Computed values

Within r2SCAN+rVV10, SnTe5 (space group P2/m) is found to have a volume of 32.2 Å³ per atom.
Sr7CuPd8F48 (space group P1) was studied in r2SCAN, where its volume equals 14.5 Å³ per atom.
tetragonal ScAu₃ (space group I4/mmm, no. 139) was studied in r2SCAN, where its volume equals 18.0 Å³ per atom.
tetragonal SmAgTe₂ (space group P-42₁m, no. 113) was studied in r2SCAN+rVV10, where its volume equals 30.5 Å³ per atom.
orthorhombic BiSbTeS₂ (space group Pnma, no. 62) was studied in r2SCAN+D4, where its volume equals 27.7 Å³ per atom.
monoclinic Ta₂₀Si₁₃ (space group C2/c, no. 15) was studied in PBEsol, where its volume equals 15.6 Å³ per atom.
Within r2SCAN, monoclinic Ni₆Au₁₁Ge₇ (space group P2₁, no. 4) is found to have a volume of 15.8 Å³ per atom.
tetragonal Pt₈Cu (space group I4/mmm, no. 139) was studied in r2SCAN, where its volume equals 14.9 Å³ per atom.
Within r2SCAN+U, monoclinic AuVMoO₆ (space group P2₁/m, no. 11) is found to have a volume of 14.9 Å³ per atom.
Hf4AsN4Te (space group Pmma) was studied in r2SCAN, where its volume equals 15.7 Å³ per atom.
Within r2SCAN, tetragonal FePd₃ (space group I4/mmm, no. 139) is found to have a volume of 14.4 Å³ per atom.
Within r2SCAN, tetragonal RbBaTaNb₄O₉ (space group P4mm, no. 99) is found to have a volume of 13.2 Å³ per atom.